Formula; Symmetry; Case; Theory; Remark; Result
orthorhombic B5P2AsSb2; Imm2; -; DFT (PBEsol); -; formation enthalpy 0.08 eV atom⁻¹
tetragonal Ni12AlP3; P4/mmm; -; DFT (PBEsol); -; average volume per atom 10.4 A^3/atom
Mo3CAs; Cmcm; +0.5% biaxial strain in the (001) plane; DFT (PBEsol); -; "mean density of states in a window of roughly ±0.2 eV centred on EF 0.729 states/eV per atom; E_strained − E_unstrained 0.812 meV atom⁻¹; mean in-plane normal stress in the tension-positive convention 1.854 GPa"
cubic W2AuSe4; Fd-3m; -; r2SCAN meta-GGA; -; "D_calc 9.625 g/cc; mean nearest-neighbor separation 2.509 Å; mean distance d_avg of the 6 nearest atoms from the W site 2.571 Å"
1T-NbSe2; -; +2.4% uniaxial strain along [1-100], other dimensions held; HSE06+D3(BJ); -; "mean density of states in a window of roughly ±0.2 eV centred on EF 0.542 states/eV per atom; mean Fermi speed 5.105 10⁵ m/s"
rhombohedral Sc2Y2GaN5; R-3m; -; PET-OMat-S (machine-learned potential); without LO-TO splitting; highest optical phonon frequency at Γ 605 cm⁻¹
Ba3SrFe2S9; P3m1; -; WC; not the ground state; "mean density of states in a window of roughly ±0.4 eV centred on EF 0.826 states/eV per atom; highest spin magnetic moment among all atomic sites 2.162 Bohr magnetons"
monoclinic HfSn3S6Se2; C2; on the lattice of TiSn3S6Se2; DFT (PBEsol); -; "mean nearest-neighbor separation 2.549 Å; mean distance d_avg of the 6 nearest atoms from the Hf site 2.582 Å"
Ca3HgO; Pm-3m; -; DFT-LDA; without LO-TO splitting; highest optical phonon frequency at Γ 303 cm⁻¹
ZrTaNb6; Amm2; +3.6% shear strain between [001] and [010]; PBEsol+DMFT; -; computed Eg 0.00 eV
monoclinic Si6Sn5; C2/c; -; HSE06 hybrid DFT; doubtful: it includes the strain energy of another functional's geometry; formation enthalpy 0.45 eV atom⁻¹
K2IrBr6; Fm-3m; -; HSE06 hybrid DFT; doubtful: it includes the strain energy of another functional's geometry; formation enthalpy -1.06 eV atom⁻¹
hexagonal WSi2; P6222; +1.6% uniaxial strain along [1-100]; r2SCAN meta-GGA; doubtful: the gap is so narrow that the bands may be crossed or inverted; computed minimum vertical band gap 0.708 eV
rhombohedral Hg3Zn4Te7; R3m; R3m order with 14% unlike pairs; DFT (PBEsol); -; energy measured from that of the R3m ordering with an unlike-pair fraction of 43% 0.203 meV atom⁻¹
cubic CdHfF6; Fm-3m; -; r2SCAN meta-GGA; -; "a-axis lattice constant 8.426 Å; D_calc 4.496 g/cc; mean nearest-neighbor separation 2.018 Å"
monoclinic C10H6O6; C2/c; at 1.5 GPa; DD-PBE0; -; computed minimum vertical band gap 4.300 eV